DFT results

r²SCAN+rVV10 predicts that the reaction Si-H + H2 → Si-H + H2 of one molecule with one Si-H bond in amorphous SiN:H network in which H makes up 20% of the atoms (Si$_{44}$N$_{62}$H$_{26}$ cell) (at one 1.48 Å bond picked as typical, with the attacked Si bonded to 1 H and 3 N, and the leaving H to 1 Si, with the molecule beside it, before it reacts) (remark: the glass is a bond-switching model) has a distance from the attacked Si to the leaving H of 1.48 Å, a distance from the attacked Si to the molecule's attacking H of 4.54 Å, a distance from the molecule's attacking H to the transferred H of 0.75 Å and a distance from the leaving H to the transferred H of 3.17 Å.
r²SCAN+rVV10 gives the reaction Si-H + HF → Si-F + H2 of one molecule with one Si-H bond in amorphous SiCN:H dielectric whose H atomic fraction is 39% (represented by Si$_{36}$N$_{22}$C$_{28}$H$_{54}$) (at one 1.49 Å bond picked as typical, with the attacked Si bonded to 1 H and 3 C, and the leaving H to 1 Si, with the molecule beside it, before it reacts) (remark: the glass is a bond-switching model) a distance from the attacked Si to the leaving H of 1.49 Å, a distance from the attacked Si to the molecule's F of 3.73 Å, a distance from the molecule's F to the transferred H of 0.96 Å and a distance from the leaving H to the transferred H of 3.34 Å.
r²SCAN+rVV10 gives the reaction Si-H + HF → Si-F + H2 of one molecule with one Si-H bond in amorphous SiCN:H dielectric whose H atomic fraction is 21% (represented by Si$_{46}$N$_{32}$C$_{26}$H$_{28}$) (at one 1.49 Å bond picked for a low transition state, with the attacked Si bonded to 1 H, 1 N and 2 C, and the leaving H to 1 Si, with the molecule beside it, before it reacts) (remark: the glass is a bond-switching model; other bonds change too) a distance from the attacked Si to the leaving H of 1.62 Å, a distance from the attacked Si to the molecule's F of 3.44 Å, a distance from the molecule's F to the transferred H of 1.01 Å and a distance from the leaving H to the transferred H of 1.19 Å.
r²SCAN+rVV10 predicts that the reaction Si-H + H2 → Si-H + H2 of one molecule with one Si-H bond in a-SiC:H with 42 at.% H (modeled as Si$_{40}$C$_{44}$H$_{60}$) (at one 1.48 Å bond picked as typical, with the attacked Si bonded to H at 1.48, C at 1.85, C at 1.87 and C at 1.89 Å, and the leaving H to 1 Si, with the molecule beside it, before it reacts) (remark: the glass is a bond-switching model) has a distance from the attacked Si to the leaving H of 1.48 Å, a distance from the attacked Si to the molecule's attacking H of 4.01 Å, a distance from the molecule's attacking H to the transferred H of 0.75 Å and a distance from the leaving H to the transferred H of 3.65 Å.
r²SCAN+rVV10 gives the reaction Si-H + H2O → Si-OH + H2 of one molecule with one Si-H bond in silicon-rich hydrogenated amorphous silicon nitride (SiN:H) with 13% H (modelled as Si52N56H16) (at one 1.48 Å bond picked as typical, with the attacked Si bonded to 1 H, 2 N and 1 Si, and the leaving H to 1 Si, with the molecule beside it, before it reacts) (remark: the glass is a bond-switching model) a distance from the attacked Si to the leaving H of 1.48 Å, a distance from the attacked Si to the molecule's O of 3.39 Å, a distance from the molecule's O to the transferred H of 0.97 Å and a distance from the leaving H to the transferred H of 2.26 Å.